crystal	space group	case	functional	remark	result
SrRhZn	No. 187	-	PBEsol+DMFT	-	largest screened d-shell local moment in the paramagnetic phase 0.015 Bohr magnetons; maximum equal-time d-shell moment 0.920 Bohr magnetons; mass enhancement m*/m 1.061
Ti2TaAl3	No. 47	-	PBEsol+DMFT	-	largest screened d-shell local moment in the paramagnetic phase 0.228 Bohr magnetons; maximum equal-time d-shell moment 1.641 Bohr magnetons; mass enhancement m*/m 1.180
AlMoSiN	No. 186	-	PBEsol+DMFT	-	largest screened d-shell local moment in the paramagnetic phase 0.141 Bohr magnetons; maximum equal-time d-shell moment 1.727 Bohr magnetons; mass enhancement m*/m 1.113
Ta2FeCoNi4	Cmmm	-	PBEsol+DMFT	-	largest screened d-shell local moment in the paramagnetic phase 1.153 Bohr magnetons; maximum equal-time d-shell moment 1.990 Bohr magnetons; mass enhancement m*/m 1.988
VRhSb	F-43m	at 7.5 GPa	PBEsol+DMFT	-	largest screened d-shell local moment in the paramagnetic phase 1.122 Bohr magnetons; maximum equal-time d-shell moment 2.180 Bohr magnetons; mass enhancement m*/m 2.021
ZrTiS4Br4	No. 5	-	PBEsol+DMFT	-	largest screened d-shell local moment in the paramagnetic phase 0.060 Bohr magnetons; maximum equal-time d-shell moment 1.409 Bohr magnetons
HfZrVN3	No. 186	-	PBEsol+DMFT	-	largest screened d-shell local moment in the paramagnetic phase 0.195 Bohr magnetons; maximum equal-time d-shell moment 1.737 Bohr magnetons; mass enhancement m*/m 1.210
ZnV2O6	C2	+1.5% biaxial strain in the (100) plane	PBEsol+DMFT	-	largest screened d-shell local moment in the paramagnetic phase 0.000 Bohr magnetons; maximum equal-time d-shell moment 1.468 Bohr magnetons
VMoPt4	No. 47	-	PBEsol+DMFT	-	largest screened d-shell local moment in the paramagnetic phase 0.340 Bohr magnetons; maximum equal-time d-shell moment 1.935 Bohr magnetons; mass enhancement m*/m 1.192
MgNdCo2P2	P-3m1	-	PBEsol+DMFT	-	largest screened d-shell local moment in the paramagnetic phase 0.182 Bohr magnetons; maximum equal-time d-shell moment 1.346 Bohr magnetons; mass enhancement m*/m 1.291
NbIr3	Pm-3m	+1% uniaxial strain along [110]	PBEsol+DMFT	-	largest screened d-shell local moment in the paramagnetic phase 0.000 Bohr magnetons; maximum equal-time d-shell moment 1.692 Bohr magnetons; mass enhancement m*/m 1.011
CoPdNi4	No. 156	under uniaxial strain of +2.4% in the [11-20] direction, other dimensions fixed	PBEsol+DMFT	-	largest screened d-shell local moment in the paramagnetic phase 1.379 Bohr magnetons; maximum equal-time d-shell moment 1.816 Bohr magnetons; mass enhancement m*/m 2.846
MnAlF5	No. 71	+1.6% (100) biaxial strain	PBEsol+DMFT	-	largest screened d-shell local moment in the paramagnetic phase 4.931 Bohr magnetons; maximum equal-time d-shell moment 4.938 Bohr magnetons
MgZrMn4	No. 216	-	PBEsol+DMFT	-	largest screened d-shell local moment in the paramagnetic phase 0.830 Bohr magnetons; maximum equal-time d-shell moment 2.231 Bohr magnetons; mass enhancement m*/m 1.977
PdCu2	No. 164	-	PBEsol+DMFT	-	largest screened d-shell local moment in the paramagnetic phase 0.020 Bohr magnetons; maximum equal-time d-shell moment 0.617 Bohr magnetons; mass enhancement m*/m 1.020
FeGa2Te4	No. 111	-1.2% uniaxial strain parallel to [001]	PBEsol+DMFT	not the ground state	largest screened d-shell local moment in the paramagnetic phase 3.029 Bohr magnetons; maximum equal-time d-shell moment 3.115 Bohr magnetons
CrMo2Fe6Si3	Immm	-	PBEsol+DMFT	-	largest screened d-shell local moment in the paramagnetic phase 1.918 Bohr magnetons; maximum equal-time d-shell moment 2.603 Bohr magnetons
manganese(II) telluride (MnTe)	No. 36	+2.4% (100) biaxial strain, out-of-plane dimension fixed	PBEsol+DMFT	-	largest screened d-shell local moment in the paramagnetic phase 4.784 Bohr magnetons; maximum equal-time d-shell moment 4.806 Bohr magnetons
LaRhGe3	No. 42	-	PBEsol+DMFT	-	largest screened d-shell local moment in the paramagnetic phase 0.045 Bohr magnetons; maximum equal-time d-shell moment 1.171 Bohr magnetons; mass enhancement m*/m 1.022
infinite-layer CaCuO2	-	+2% (100) biaxial strain	PBEsol+DMFT	-	largest screened d-shell local moment in the paramagnetic phase 0.240 Bohr magnetons; maximum equal-time d-shell moment 0.793 Bohr magnetons; mass enhancement m*/m 2.085
Cu2NiSnO4	P2/m	-	PBEsol+DMFT	-	largest screened d-shell local moment in the paramagnetic phase 1.885 Bohr magnetons; maximum equal-time d-shell moment 1.918 Bohr magnetons
Sc3Ru2In3	No. 189	-	PBEsol+DMFT	-	largest screened d-shell local moment in the paramagnetic phase 0.078 Bohr magnetons; maximum equal-time d-shell moment 1.464 Bohr magnetons; mass enhancement m*/m 1.068
CrMo2Ru6Si3	No. 71	-	PBEsol+DMFT	-	largest screened d-shell local moment in the paramagnetic phase 2.519 Bohr magnetons; maximum equal-time d-shell moment 2.947 Bohr magnetons
Ni3Sn	No. 194	-	PBEsol+DMFT	-	largest screened d-shell local moment in the paramagnetic phase 0.088 Bohr magnetons; maximum equal-time d-shell moment 0.984 Bohr magnetons; mass enhancement m*/m 1.511
B2 CoFe	Pm-3m	-3% biaxial strain in the (111) plane	PBEsol+DMFT	-	largest screened d-shell local moment in the paramagnetic phase 2.306 Bohr magnetons; maximum equal-time d-shell moment 2.611 Bohr magnetons
RhPtZnIn	No. 47	-	PBEsol+DMFT	-	largest screened d-shell local moment in the paramagnetic phase 0.035 Bohr magnetons; maximum equal-time d-shell moment 1.102 Bohr magnetons; mass enhancement m*/m 1.071
TiIrZnAl	No. 216	-	PBEsol+DMFT	-	largest screened d-shell local moment in the paramagnetic phase 0.039 Bohr magnetons; maximum equal-time d-shell moment 1.617 Bohr magnetons
FeCuN	No. 129	-	PBEsol+DMFT	-	largest screened d-shell local moment in the paramagnetic phase 1.528 Bohr magnetons; maximum equal-time d-shell moment 2.267 Bohr magnetons; mass enhancement m*/m 2.860
MgScTi	P4/nmm	-	PBEsol+DMFT	-	largest screened d-shell local moment in the paramagnetic phase 0.289 Bohr magnetons; maximum equal-time d-shell moment 1.712 Bohr magnetons; mass enhancement m*/m 1.140
MoGeC2	No. 156	-	PBEsol+DMFT	-	largest screened d-shell local moment in the paramagnetic phase 0.166 Bohr magnetons; maximum equal-time d-shell moment 1.750 Bohr magnetons; mass enhancement m*/m 1.124
TiVW	No. 156	-	PBEsol+DMFT	-	largest screened d-shell local moment in the paramagnetic phase 0.315 Bohr magnetons; maximum equal-time d-shell moment 1.904 Bohr magnetons; mass enhancement m*/m 1.213
tetragonal manganese mononitride	-	-	PBEsol+DMFT	-	largest screened d-shell local moment in the paramagnetic phase 3.711 Bohr magnetons; maximum equal-time d-shell moment 3.889 Bohr magnetons